At the HSE level, a defect pair of a P atom occupying a Si lattice site and the C vacancy in 3C-carborundum (3C polytype, charge +2, spin 1/2, about C3v symmetry, nucleus: Si with 4 C at 1.88 to 1.91 Å, 6.27 Å from the atom with the most spin, mean of 3 alike) (remark: the isotropic part lacks core polarization) shows an eigenvalue of A(²⁹Si) closest to zero of -2.56 MHz, a ²⁹Si A-tensor principal component of second-largest magnitude of -2.81 MHz and a ²⁹Si principal hyperfine coupling constant of largest magnitude of -5.03 MHz.

According to HSE, a defect pair of substitutional Pt and substitutional S in diamond cubic elemental silicon [#227] (charge 0, spin 1, about C3v symmetry, nucleus: Si with 1 Pt at 2.32 Å and 3 Si at 2.34 to 2.36 Å, 2.32 Å from the atom with the most spin, mean of 3 alike) (remark: the ground state is unsure; sensitive to the k-mesh; rough, as it's sensitive to the k-mesh; the isotropic part lacks core polarization) has an eigenvalue of A(²⁹Si) closest to zero of -56.5 MHz, a ²⁹Si A-tensor principal component of second-largest magnitude of -57.4 MHz and a ²⁹Si principal hyperfine coupling constant of largest magnitude of -85.6 MHz.